{"compound": "InGaZnO4 (IGZO)", "space_group": "P2/m", "system": "interstitial In (In(i)), Ga and Zn ordered in rows, charge +3, on the In site with 6 O at 2.17 to 2.23 Å, atom: O with 2 Ga at 1.90 to 1.91 Å, 1 In at 2.05 Å and 1 Zn at 2.45 Å, 2.0 Å from the defect", "method": "PBEsol ΔSCF on r2SCAN geometries", "remark": "such values missed their lab check", "core-level O 1s binding-energy shift (relative to the same site in the perfect crystal) [eV]": 1.06, "core-level O 1s binding-energy shift (relative to the mean over O's sites in the perfect crystal) [eV]": 1.32}